Computed values

H-occupied O vacancy in amorphous In-Ge oxide with In:Ge = 5:1, q = 0, d(H–In) = 1.74 Å, d_min(H···O) = 2.45 Å; r2SCAN meta-GGA (remark: a learned potential made the glass); QTAIM charge of H: -0.37 e